First-principles data

Q: What does SevenNet-l3i5 (machine-learned potential) give for La₂ScIn₉ [P-3m1, no. 164] (+2% biaxial strain in the (0001) plane)?
A: The energy relative to the unstrained cell is 4.015 meV/atom and the mean in-plane stress, positive in tension is 1.205 GPa.

Q: What does MACE-MPA-0+D3(BJ) (machine-learned potential) give for HfSeTe [P2/m, no. 10] (+2.4% uniaxial strain along [100], other dimensions held)?
A: The energy relative to the unstrained cell is 1.642 meV/atom and the uniaxial stress, positive in tension is 0.776 GPa.

Q: What does MACE-MPA-0 (machine-learned potential) give for orthorhombic tungsten hemicarbide (-2.4% biaxial strain in the (001) plane)?
A: The energy relative to the unstrained cell is 25.59 meV/atom and the mean in-plane stress, positive in tension is -13.87 GPa.

Task: estimate the GFN1-xTB (tight binding) result for Ge3Si5 [Cmm2] (-0.8% uniaxial strain along [010]).
Answer: energy relative to the unstrained cell 0.512 meV/atom and uniaxial stress, positive in tension -0.895 GPa